DFT results

| Crystal | System | Functional | Shortest Cu-Cu bond distance [angstrom] | Maximum Cu–Cu bond length [angstrom] | Cu–C(ads) bond length [angstrom] |
|---|---|---|---|---|---|
| bare Cu(100) | surface Cu atom (bonded to 8 Cu, and to C of the adsorbate; 0.1 Å above the adsorbate-free surface's top heavy atom) beside intact adsorbed acetylacetone (enol), coverage 0.99 per nm² | r2SCAN+rVV10 | 2.51 | 2.58 | 2.06 |